Calculated properties

1. Pd4Pt3Cu2 [C2/m]: r²SCAN K<sub>0</sub> 209 GPa
2. C<sub>18</sub>H<sub>12</sub>F<sub>4</sub>I<sub>2</sub>N<sub>2</sub> [P-1]: r²SCAN+rVV10 K<sub>0</sub> 15 GPa
3. CeNiC<sub>2</sub> [Amm2]: r²SCAN K<sub>0</sub> 140 GPa
4. RhIrTe<sub>4</sub> [P2/m]: r²SCAN+rVV10 K<sub>0</sub> 61 GPa